First-principles data

gas-phase reaction AuMe(py) → AuMe + pyridine, py: pyridine
functional: CCSD(T)//PBE0-D3(BJ)
bond dissociation enthalpy at 298 K: 131.9 kJ/mol

an isolated pair of neutral Fe and Se atoms, lowest electronic state found
functional: scalar-relativistic r²SCAN
E_HOMO at R = 2 Å: -4.99 eV

bilayer GaS (parallel orientation) at sliding coordinate 0.5 (0 = AbbA BccB, 1 = AbbA CaaC), site order: bottom to top, uppercase = anion
functional: rev-vdW-DF2
remark: not checked against measurements; sensitive to the choice of valence shells
stacking energy relative to AbbA BccB: 13.35 meV per unit cell
distance from the top atomic plane of the lower layer to the bottom atomic plane of the upper layer: 3.234 Å

orthorhombic Pca2_1 Hf0.5Zr0.5O2 doped with Sn on 6.25% of the cation sites, with uncompensated vacancies on 3.12% of the O sites, at zero stress, single quasirandom Hf15Zr15Sn2O62 supercell without domain walls, tensor axes: 1 long axis, 3 along P (P = 0 in fluorite)
functional: r²SCAN
remark: not checked against measurements
piezoelectric strain coefficient d33: -1.0 pm/V
piezoelectric strain coefficient d31: -4.6 pm/V
piezoelectric strain coefficient d32: -3.1 pm/V
piezoelectric strain coefficient d15: -5.0 pm/V
piezoelectric strain coefficient d24: 7.6 pm/V
d33,f of a substrate-clamped film along the c axis: -3.17 pm/V

Si(OEt)4 adsorbed on hydroxylated monoclinic HfO2(-111), with 2.3 terminal OH and 2.3 bridging OH per nm², associative (non-dissociative) adsorption at 0.76 nm⁻²
functional: rev-vdW-DF2//r²SCAN+rVV10
remark: not checked against measurements
ΔE_ads (negative means binding): -2.10 eV

Sb + Te system (two neutral atoms in free space), lowest-energy state found, classical scattering from the repulsive branch, as a function of c.m. collision energy
functional: scalar-relativistic ωB97M-V
remark: not checked against measurements
diffusion cross section at 100 eV: 5.81 Å²
diffusion cross section at 300 eV: 3.74 Å²
diffusion cross section at 1000 eV: 2.13 Å²
diffusion cross section at 3000 eV: 1.13 Å²

the reaction TaCl5* + H* → TaCl4* + HCl* on N-terminated ε-TaN(10-11)
functional: r²SCAN+rVV10//rev-vdW-DF2
remark: the same calculation in rev-vdW-DF2 missed its lab check; a much lower path may exist; probably too high; only an estimate, as no saddle converged; a reactant or product has no intact minimum
activation energy relative to the separately adsorbed reactants: 2.35 eV

aqueous Si-N scission with HF2⁻ as the etching species (Si(NH2)3-NHSi(CH3)3 cluster for SiCN), 3 added explicit waters, c(etchant) = 1 mol/L, along the associative path
functional: LC-ωPBE-D3(BJ)/SMD//B3LYP-D4
remark: this method missed its lab check
Gibbs free energy of the reactant complex relative to the separated reactants at 25 °C: 9.5 kJ/mol
ΔG_TS1 relative to the sum of the isolated reactants (Si–F bond making, T = 25 °C): 30.6 kJ/mol
Gibbs energy change from the separated reactants to the first intermediate (adduct) at 25 °C: -20.4 kJ/mol
second-intermediate free energy referenced to the free reactants (adduct, 25 °C): 19.7 kJ/mol
ΔG(TS3, H transfer) vs. separated reactants at 25 °C: 22.2 kJ/mol
Gibbs free energy of the third intermediate (adduct) relative to the separated reactants at 25 °C: 1.9 kJ/mol